| Formula | Space group | Method | Mass density [g/cm3] | E_hull (compound itself excluded from the hull) [meV per atom] | Cohesive energy Ec [eV/atom] | Total density of states (TDOS) at EF [per eV per atom] |
|---|---|---|---|---|---|---|
| Bi2Se | P-3m1 | r2SCAN+rVV10 | 8.67 | 6 | 2.84 | 0.05 |